First-principles data

- In-Ga-Zn oxide (amorphous, 1:3:2 metal atomic ratio), Ga atom (neighbours O at 1.79, 1.82, 1.85 and 1.89 Å; nearest metal Ga at 3.08 Å; 3.15 Å from the defect) at interstitial H (charge 0; as H on metal; nearest metals Zn at 1.8 Å, Ga at 2.4 Å, Ga at 2.6 Å, Ga at 3.1 Å and Ga at 3.3 Å): HSE06 on r2SCAN geometries (remark: a learned potential made the glass; this form is never the stable one in HSE06) spin-up minus spin-down s-electron count in the atomic PAW sphere -0.001 electrons, np↑ − np↓ within the atomic PAW sphere -0.001 electrons, net spin of d character in the atom's projector augmented-wave sphere 0.001 electrons
- amorphous InGaZnO₄, In atom (neighbours O at 2.08, 2.09, 2.14, 2.25, 2.30 and 2.47 Å; nearest metal Zn at 3.19 Å; 5.2 Å from the defect) at an O vacancy (charge +1; the missing O was bonded to 2 In, 1 Ga and 1 Zn; nearest metals Ga at 1.7 Å, In at 2.4 Å, Zn at 2.6 Å, In at 2.8 Å and Zn at 3.2 Å): HSE06 on r2SCAN geometries (remark: a learned potential made the glass; this form is never the stable one in HSE06) spin-up minus spin-down s-electron count in the atomic PAW sphere 0.002 electrons, np↑ − np↓ within the atomic PAW sphere 0.001 electrons, net spin of d character in the atom's projector augmented-wave sphere 0.000 electrons
- non-crystalline Ga-Zn oxide of metal composition Ga:Zn = 1:5, Zn atom (neighbours O at 1.92, 1.94, 1.96 and 2.02 Å; nearest metal Ga at 2.70 Å; 2.36 Å from the defect) at interstitial H (charge 0; as H on metal; nearest metals Zn at 1.7 Å, Zn at 1.7 Å, Zn at 2.4 Å, Ga at 3.0 Å and Ga at 3.3 Å): LAK on r2SCAN geometries (remark: a learned potential made the glass; this form is never the stable one in HSE06) spin-up minus spin-down s-electron count in the atomic PAW sphere -0.002 electrons, np↑ − np↓ within the atomic PAW sphere -0.003 electrons, net spin of d character in the atom's projector augmented-wave sphere 0.002 electrons
- In-Ga-Zn oxide (amorphous, 1:3:6 metal atomic ratio), Zn atom (neighbours O at 1.85, 1.86 and 1.98 Å; nearest metal Zn at 2.73 Å; 2.29 Å from the defect) at an O vacancy (charge +1; the missing O was bonded to 1 Ga and 2 Zn; nearest metals Zn at 1.7 Å, Ga at 1.7 Å, Zn at 2.3 Å, Zn at 2.6 Å and Ga at 3.3 Å): r²SCAN (remark: a learned potential made the glass; this form is never the stable one in HSE06) spin-up minus spin-down s-electron count in the atomic PAW sphere -0.002 electrons, np↑ − np↓ within the atomic PAW sphere 0.000 electrons, net spin of d character in the atom's projector augmented-wave sphere 0.006 electrons
- In-Ga-Zn oxide (amorphous, 1:2:1 metal atomic ratio), O atom (neighbours Zn at 1.99 Å (which has 5 O), In at 2.07 Å (5 O), In at 2.10 Å (6 O); 3.23 Å from the defect) at an O vacancy (charge +1; the missing O was bonded to 1 In and 2 Ga; nearest metals Ga at 1.7 Å, In at 2.0 Å, Ga at 2.4 Å, Zn at 2.7 Å and Ga at 3.6 Å): r²SCAN (remark: a learned potential made the glass; this form is never the stable one in HSE06) spin-up minus spin-down s-electron count in the atomic PAW sphere 0.003 electrons, np↑ − np↓ within the atomic PAW sphere 0.044 electrons
- In-Ga-Zn oxide (amorphous, 1:1:4 metal atomic ratio), Ga atom (neighbours O at 1.84, 1.84 and 1.89 Å; nearest metal Zn at 2.91 Å; 1.83 Å from the defect) with the most spin in its sphere at an O vacancy (charge +1; the missing O was bonded to 2 Ga and 2 Zn; nearest metals Ga at 1.8 Å, Ga at 1.9 Å, Zn at 2.5 Å, Zn at 2.7 Å and Zn at 3.3 Å): r²SCAN (remark: a learned potential made the glass; it may ionize in a larger cell; this form is never the stable one in HSE06) spin-up minus spin-down s-electron count in the atomic PAW sphere 0.099 electrons, np↑ − np↓ within the atomic PAW sphere 0.085 electrons, net spin of d character in the atom's projector augmented-wave sphere 0.006 electrons
- amorphous In-Ga oxide (In:Ga = 1:5), Ga atom (neighbours O at 1.82, 1.84 and 1.86 Å; nearest metal Ga at 3.00 Å; 1.66 Å from the defect) with the most spin in its sphere at an O vacancy (charge +1; the missing O was bonded to 1 In and 2 Ga; nearest metals Ga at 1.7 Å, In at 1.9 Å, Ga at 2.3 Å, Ga at 3.2 Å and Ga at 3.4 Å): LAK on r2SCAN geometries (remark: a learned potential made the glass; this form is never the stable one in HSE06) spin-up minus spin-down s-electron count in the atomic PAW sphere 0.076 electrons, np↑ − np↓ within the atomic PAW sphere 0.093 electrons, net spin of d character in the atom's projector augmented-wave sphere 0.015 electrons
- non-crystalline Ga-Zn oxide of metal composition Ga:Zn = 1:2, Zn atom (neighbours O at 1.86 and 1.98 Å; nearest metal Zn at 2.69 Å; 4.74 Å from the defect) with the most spin in its sphere at an O vacancy holding one H (charge 0; as H on metal; the missing O was bonded to 1 Ga and 2 Zn; nearest metals Ga at 1.8 Å, Zn at 1.9 Å, Zn at 2.1 Å, Zn at 3.0 Å and Ga at 3.4 Å): HSE06 on r2SCAN geometries (remark: a learned potential made the glass; this form is never the stable one in HSE06) spin-up minus spin-down s-electron count in the atomic PAW sphere 0.126 electrons, np↑ − np↓ within the atomic PAW sphere 0.079 electrons, net spin of d character in the atom's projector augmented-wave sphere 0.002 electrons